Calculated properties

Q: What does harmonic transition-state theory on r2SCAN+rVV10//rev-vdW-DF2 give for the reaction Ru(cod)(CO)2* → Ru(CO)2* + cod* on Ru(0001) (cod: 1,5-cyclooctadiene) (remark: the same calculation in rev-vdW-DF2 missed its lab check on barriers; a much lower path may exist; DFT didn't follow the whole path; the saddle is mainly another motion than the bond's breaking)?
A: The log₁₀ of the forward rate constant kf (s⁻¹) at 200 °C is -4.3, the log₁₀ of the forward rate constant kf (s⁻¹) at 300 °C is -1.1, the log₁₀ of the forward rate constant kf (s⁻¹) at 400 °C is 1.3 and the log10 of the reverse rate coefficient in s⁻¹ per surface site at 300 °C, for unit coverages of the reacting species is -4.5.

Q: What does harmonic transition-state theory on r2SCAN+rVV10//rev-vdW-DF2 give for the reaction MoO2F2* + Si* → MoO2F* + SiF* on Mo(110) (remark: the same calculation in rev-vdW-DF2 missed its lab check on barriers)?
A: The log10(kf/s⁻¹) at 200 °C, per site at unit coverages is 7.6, the log10(kf/s⁻¹) at 300 °C, per site at unit coverages is 8.5, the log10(kf/s⁻¹) at 400 °C, per site at unit coverages is 9.1 and the log10 of the reverse rate coefficient in s⁻¹ per surface site at 300 °C, for unit coverages of the reacting species is 3.1.